1. O vacancy with added 2 F near the interface of SiO2 on the polar faces of 4H-SiC (model 3), 0.8 Å from interface 1 on the amorphous SiO2 side, Si-face (0001) 4H-SiC/SiO2 interface: HISS (remark: one site in one model; not checked against measurements) total energy gain from adding 2 free F atoms, charge state 0 throughout 10.14 eV, binding energy (positive if bound) relative to 2 free F atoms (Fermi level at the VBM of 4H-SiC) 10.07 eV, binding energy (positive if bound) relative to 2 free F atoms (Fermi level at mid-gap of 4H-SiC) 10.14 eV, binding energy (positive if bound) relative to 2 free F atoms (Fermi level at the CBM of 4H-SiC) 10.14 eV
2. defect complex V_O + 2 F near the heterointerface of a monoclinic HfO2(001) film on amorphous SiO2, 0.8 Å inside the m-HfO2 layer, measured from interface 2: DFT (r2SCAN) (remark: one site in one model; a lower state of another sort isn't counted; not checked against measurements) binding energy (positive if bound) relative to 2 free F atoms (Fermi level at the VBM of monoclinic HfO2) 6.99 eV, binding energy (positive if bound) relative to 2 free F atoms (Fermi level at mid-gap of monoclinic HfO2) 11.58 eV
3. O vacancy with 2 F atoms added near the interface between amorphous Al2O3 and β-Ga2O3(-201), z = 0.7 Å into amorphous Al2O3, with z = 0 at interface 2: DFT (r2SCAN) (remark: one site in one model; a lower structure may be missing; includes a wider rearrangement of the stack; not checked against measurements) binding energy (positive if bound) relative to 2 free F atoms (Fermi level at the VBM of β-Ga2O3) 6.22 eV, binding energy (positive if bound) relative to 2 free F atoms (Fermi level at mid-gap of β-Ga2O3) 9.03 eV